## FePtPdCu (space group F4̄3m, #216)
r2SCAN results
net spin moment: 0.98 μ_B/atom

## AgCuAu3Sn3 (space group P3m1), +3% biaxial strain in the (10-10) plane, other dimensions held
PET-OMat-S (machine-learned potential) results
strain energy: 18.78 meV atom⁻¹
mean in-plane stress σ_∥ (positive = tensile): 4.240 GPa

## W₄Al₃ (space group I4/mmm, #139)
PBEsol results
electronic DOS in a window of about ±0.2 eV centered on the Fermi energy: 0.498 states/eV per atom

## Rb₂NbBr₆ (space group Fm3̄m, #225)
PET-MAD-S 1.6 (machine-learned potential) results
heat of formation: -1.63 eV/atom

## C40 TiSi₂ (space group P6₂22, #180), +1.5% [11̄00] uniaxial strain
revTPSS results
electronic DOS in a window of about ±0.2 eV centered on the Fermi energy: 0.400 states/eV per atom

## LaAu2GeSb (space group P4/nmm)
PBEsol results
atomic volume: 22.5 A^3/atom

## MgHgSn₂O₆ (space group R3, #146)
MS1 results
atomic volume: 12.5 A^3/atom

## ErZrCo₂ (space group Fm3̄m, #225), biaxially strained by +3% in the (110) plane
MACE-MPA-0 (machine-learned potential) results
strain energy: 13.65 meV atom⁻¹
mean in-plane stress σ_∥ (positive = tensile): 3.996 GPa